At the DFT-HSE06 level, Bi_As (site 2 of 2) in In7P2As2Sb3 in Cm (1/6 substitution) shows a computed gap between filled and empty levels of 0.104 eV. At the HSEsol level, the (11-20) face of LaCrAs2 in R-3m (8.0 Å thick film) shows a density of states within about 0.2 eV of the Fermi level of 0.193 states/eV per atom, a spin polarisation near the Fermi level of 59.22 % and a largest spin moment on one atom of 3.544 μB. According to DFT-PBEsol, Cu2CoSiO5 in C2/m (remark: doubtful: the moment doesn't fit the electron count, so bands are partly filled on this k-mesh) has a density of states within about 0.4 eV of the Fermi level of 0.485 states/eV per atom, a spin polarisation near the Fermi level of -43.31 % and a largest spin moment on one atom of 2.534 μB. At the DFT-r2SCAN level, Na_Ca in cubic pyrochlore calcium pyrotantalate (1/8 substitution) shows a lattice constant a of 10.43 Å, a mean distance from the doped site to its 2 nearest neighbours of 2.354 Å and a change in volume per atom of 0.026 %. At the OFR2 level, V_Mg^{0} (site 1 of 3) in Mg7Sb in P-6m2 (48-site supercell, μ_Mg at the Mg-rich limit) (remark: doubtful: it includes the strain energy of another functional's geometry) shows a formation energy of 0.95 eV. According to DFT-r2SCAN, RuCo4InGa2 in I4/mmm (remark: doubtful: it includes the strain energy of another functional's geometry) has an energy of mixing from RuCo4Ga3 and RuCo4In3 in the P4/mmm structure of 74.13 meV/atom. At the PET-OMAD-S (machine-learned potential) level, Sb_Zn (next to 1 Se and 3 Te) in ordered ZnSe0.5Te0.5 in P3m1 (1/18 substitution) shows a substitution energy of 2.34 eV. According to MACE-MPA-0+D3(BJ) (machine-learned potential), Sr2PdO4 in Pbam has a bulk modulus of 95 GPa. According to DFT-r2SCAN, V_Sn^{0} (site 1 of 3) in ordered Sn0.3Si0.7 in Imm2 (periodic cell with 30 atoms) has a density of states within about 0.4 eV of the Fermi level of 0.097 states/eV per atom. According to DFT-r2SCAN, Co_Hf^{0} (next to 4 Co and 4 Fe) in Hf3FeCo2 in P-3m1 (36-atom host supercell, chemical potentials taken from the elemental phases) has a formation energy of 1.59 eV. At the DFT-r2SCAN level, ZrTi2VN4 in F222 shows a density of states within about 0.4 eV of the Fermi level of 0.388 states/eV per atom and a largest spin moment on one atom of 1.758 μB. At the DFT-HSE06 level, the (100) face of ordered Cs0.2Rb0.8F in C2/m (11.6 Å thick film) shows a mean distance to the nearest neighbour of 2.685 Å, a distance between the film's outermost nuclei of 10.25 Å and a shortest distance between two atoms of 2.574 Å. At the DFT-r2SCAN level, Pb_Si (site 1 of 2) in Ti2SiMoC4 in P3m1 (1/6 substitution) shows a lattice constant a of 3.281 Å, a lattice constant c of 21.64 Å, a mean distance from the doped site to its 4 nearest neighbours of 2.444 Å and a change in volume per atom of 2.387 %. At the DFT-r2SCAN level, V_O^{0} in Ba2WAlO6 in I4/mmm (30-atom host supercell, chemical potentials taken from the elemental phases) shows a formation energy of 6.46 eV. According to DFT-PBEsol, Te_Se (site 4 of 5) in a sheet of Ga6Se5S (1/15 substitution) (remark: doubtful) has an electron affinity of 3.84 eV. At the MACE-MPA-0 (machine-learned potential) level, Co2Ga2Ge in P-3m1 (remark: without LO-TO splitting) shows a highest zone-center phonon of 246 cm⁻¹.